DFT results

| Compound | Symmetry | System | Functional | Result |
|---|---|---|---|---|
| HfZrO4 | Pc | F on O's site next to W on Hf's site, polar orthorhombic phase, Hf and Zr in alternate (001) planes, charge +1, spin 1, on the O site with 2 Hf and 1 Zr at a mean 2.11 Å, about C1 symmetry | r2SCAN on HSE06 geometries | total spin population on the F atoms 0.06 electrons; total spin population on the Hf atoms 0.02 electrons; total spin population on the O atoms 0.38 electrons; total spin population on the W atoms 1.49 electrons; total spin population on the Zr atoms 0.05 electrons |
| cubic Y2O3 | - | fluorine-for-oxygen substitution complexed with an oxygen monovacancy, charge state 0, total spin 1/2, approximate point group C1 | PBEsol on HSE06 geometries | total spin population on the F atoms 0.04 electrons; total spin population on the O atoms 0.29 electrons; total spin population on the Y atoms 0.67 electrons |